Crystal; Case; Functional; Remark; Standard half-cell reduction potential versus SHE [V]
aqueous half-reaction [Fe(CN)(H2O)5]²⁺ + e⁻ ⇌ [Fe(CN)(H2O)5]⁺; ligand, in any protonation state: cyanide; PBE0-D3(BJ)/SMD//B3LYP-D4 with no outer waters and a literature proton hydration energy; "the same calculation in ωB97M-V/SMD missed its lab check; the method's mean absolute error on like measurements is 0.38 V"; 1.47